Calculated properties

| Formula | Symmetry | System | Method | Result |
|---|---|---|---|---|
| TiWAl10 | P312, No. 149 | - | DFT (PBEsol) | N(E) within ~0.4 eV of E_F 0.500 states/eV per atom; DOS spin polarization near E_F -4.47 % |
| Ru2CuAl6 | C2/c | - | DFT (PBEsol) | N(E) within ~0.4 eV of E_F 0.473 states/eV per atom |
| Ru4Nb3C6 | R-3m, No. 166 | - | DFT (r2SCAN) | N(E) within ~0.4 eV of E_F 0.440 states/eV per atom |
| Cu3AsS4 | Pmc21 | - | DFT (PBEsol) | N(E) within ~0.4 eV of E_F 0.614 states/eV per atom; total-energy difference E − E(ordered Pmn21) 57.91 meV atom⁻¹ |
| Ru3Pt2PdNi6 | Pmm2, No. 25 | using the Fe3Pt2PdNi6 cell parameters | DFT (PBEsol) | N(E) within ~0.4 eV of E_F 1.593 states/eV per atom |
| FeNb2S6 | Cc, No. 9 | - | r2SCAN+rVV10 | N(E) within ~0.4 eV of E_F 0.279 states/eV per atom; DOS spin polarization near E_F 5.49 %; maximum local spin moment 1.577 μ_B; total energy with respect to the Cm configuration with 67% unlike-atom pairs 28.14 meV atom⁻¹ |
| Y3ScPt4Ag4 | Cm, No. 8 | +3.6% [100] uniaxial strain | hybrid DFT (HSE06) | N(E) within ~0.4 eV of E_F 0.391 states/eV per atom; strain energy per atom 5.841 meV atom⁻¹; uniaxial stress σ (positive in tension) 2.823 GPa |
| SrCaCoMoO6 | P4_2/m, No. 84 | - | DFT (PBEsol) | N(E) within ~0.4 eV of E_F 0.362 states/eV per atom; maximum local spin moment 2.572 μ_B; total-energy difference E − E(ordered I-4) 6.112 meV atom⁻¹ |
| Bi2SbS4 | Imma, No. 74 | -1% [100] uniaxial strain | DFT (PBEsol) | N(E) within ~0.4 eV of E_F 0.322 states/eV per atom; strain energy per atom 0.073 meV atom⁻¹; uniaxial stress σ (positive in tension) -0.084 GPa |
| AsO2 | Pmna | - | HSE06+D3(BJ) | N(E) within ~0.4 eV of E_F 0.013 states/eV per atom |
| Sn9C7 | P3m1, No. 156 | - | optB88-vdW | N(E) within ~0.4 eV of E_F 0.270 states/eV per atom |
| SrCaIrAuIn4 | P1, No. 1 | under biaxial strain of +2% in the (001) plane, other dimensions fixed | hybrid DFT (HSE06) | N(E) within ~0.4 eV of E_F 0.391 states/eV per atom |
| ordered Hf2.5Ti0.5Rh4In | P2/m, No. 10 | +2.4% equibiaxial strain in (100) | DFT (r2SCAN) | N(E) within ~0.4 eV of E_F 0.617 states/eV per atom; strain energy per atom 14.11 meV atom⁻¹; average in-plane stress (σ_xx + σ_yy)/2 (tensile > 0) 5.380 GPa |
| Fe2Ni9Ge | P4/mmm, No. 123 | - | hybrid DFT (HSE06) | N(E) within ~0.4 eV of E_F 0.225 states/eV per atom; DOS spin polarization near E_F 18.57 %; maximum local spin moment 3.560 μ_B |
| Ta3ReS8 | P-6m2, No. 187 | +3% equibiaxial strain in (0001) | LAK | N(E) within ~0.4 eV of E_F 0.574 states/eV per atom |
| Ir3CuZn4 | Cmcm, No. 63 | - | optB88-vdW | N(E) within ~0.4 eV of E_F 0.425 states/eV per atom |
| Pb3ZrNb2O9 | Cm, No. 8 | - | DFT (r2SCAN) | N(E) within ~0.4 eV of E_F 0.308 states/eV per atom |
| HfTiVTa2C5 | Pm, No. 6 | under biaxial strain of +2.4% in the (001) plane, other dimensions fixed | TM | N(E) within ~0.4 eV of E_F 0.338 states/eV per atom |
| CoNi7Si2Ge2 | Pm, No. 6 | under an applied pressure of 5 GPa | TM | N(E) within ~0.4 eV of E_F 0.456 states/eV per atom |
| hexagonal URe2 | - | +2% [0001] uniaxial strain | DFT (r2SCAN) | N(E) within ~0.4 eV of E_F 1.642 states/eV per atom; uniaxial stress σ (positive in tension) 3.358 GPa |
| ZrCo2Ge3 | I4/mmm, No. 139 | -3% equibiaxial strain in (001) | DFT (PBEsol) | N(E) within ~0.4 eV of E_F 0.690 states/eV per atom; strain energy per atom 20.83 meV atom⁻¹; average in-plane stress (σ_xx + σ_yy)/2 (tensile > 0) -7.457 GPa |
| ordered TaWS3.5Te0.5 | P3m1, No. 156 | - | vdW-DF3-opt1 | N(E) within ~0.4 eV of E_F 0.363 states/eV per atom |
| AuCuBr6 | P3 | - | mBEEF | N(E) within ~0.4 eV of E_F 0.628 states/eV per atom |
| C9H7Bi3 | P-1, No. 2 | - | HSE06+D3(BJ) | N(E) within ~0.4 eV of E_F 0.122 states/eV per atom |
| CrWN2 | R3m | spins up-up-down | DFT-LDA | N(E) within ~0.4 eV of E_F 0.569 states/eV per atom; DOS spin polarization near E_F -9.13 %; maximum local spin moment 1.787 μ_B |
| Ru4PtNi | Pm | Amm2 order | DFT (r2SCAN) | N(E) within ~0.4 eV of E_F 1.112 states/eV per atom |
| Ti3W3Al2C4 | P3m1, No. 156 | -0.8% [0001] uniaxial strain | DFT-LDA | N(E) within ~0.4 eV of E_F 0.367 states/eV per atom; strain energy per atom 0.771 meV atom⁻¹; uniaxial stress σ (positive in tension) -2.608 GPa |
| HfZn3AlGa2 | C2/m, No. 12 | C2/m atomic arrangement with 33% mixed pairs | DFT (PBEsol) | N(E) within ~0.4 eV of E_F 0.290 states/eV per atom; total energy with respect to the C2/m configuration with 67% unlike-atom pairs 3.259 meV atom⁻¹ |
| LiCa5Cd5Sn | Imm2 | - | hybrid DFT (HSE06) | N(E) within ~0.4 eV of E_F 0.445 states/eV per atom |
| Ru5Ni2Si2Ge2 | P3m1 | - | DFT (r2SCAN) | N(E) within ~0.4 eV of E_F 0.721 states/eV per atom |
| Si6C5Sn | P3m1, No. 156 | under an applied pressure of 1.5 GPa | v2-sregTM | N(E) within ~0.4 eV of E_F 0.239 states/eV per atom |
| CaCuAuSn2 | P-1, No. 2 | - | SOGGA | N(E) within ~0.4 eV of E_F 0.391 states/eV per atom |